According to r²SCAN, Fe2PtNi(100) (space group I-4m2) (3.7 Å slab) has a work function Φ of 4.40 eV.

According to HISS+SOC, PdCu3(100) (space group I4/mmm) (5.5 Å slab) (remark: doubtful: the k-mesh, or the interpolation on it, may be too coarse) has a work function Φ of 4.33 eV.

At the HSE06 level, a sheet of CrMnSe4 (space group P2/m) (2 layers) shows a work function Φ of 6.04 eV.

At the r²SCAN level, Y2RhSi2(100) (space group P4/mbm) (6.5 Å slab) shows a work function Φ of 3.48 eV.

According to BEEF-vdW, the (010) surface of Y2ScZr3N6 (space group C2/m) (14.7 Å film) has a work function Φ of 3.01 eV.

According to r²SCAN, the (10-11) surface of Mn3Sn2 (space group R-3m) (8.9 Å film) (remark: not the ground state; doubtful) has a work function Φ of 4.40 eV.

According to HISS, the (100) surface of IrCo (space group Pnma) (9.1 Å film) (remark: doubtful) has a work function Φ of 5.05 eV.

According to PBEsol, the (10-10) surface of Sc6Zr2Ag (space group P-62m) (21.8 Å film) has a work function Φ of 3.70 eV.

According to PBEsol, the (11-20) surface of RuNi (space group P3m1) (3.9 Å film) has a work function Φ of 4.56 eV.

At the AM05 level, Ga substituting for Pt (site 1 of 2) in a sheet of HfTiPt2Se8 (1 in 4) shows a work function Φ of 5.50 eV.

At the HSE06 level, the (100) surface of Hf2IrSi2 (space group Immm) (5.6 Å film) shows a work function Φ of 4.30 eV.

At the HSE06 level, NbWMo(110) (space group C2/m) (7.8 Å slab) shows a work function Φ of 3.96 eV.

At the MS-B86bl level, Mg7InSn2(100) (space group I4/mmm) (4.8 Å slab) shows a work function Φ of 3.58 eV.

At the BEEF-vdW level, a sheet of Hf3TaS2Se6 (space group P2/m) (1 layer) shows a work function Φ of 5.20 eV.

According to LDA, rock-salt neptunium monoselenide(110) (10.1 Å slab) has a work function Φ of 3.15 eV.

At the PBEsol level, the (11-20) surface of Fe2Si (space group P-3m1) (3.9 Å film) shows a work function Φ of 4.80 eV.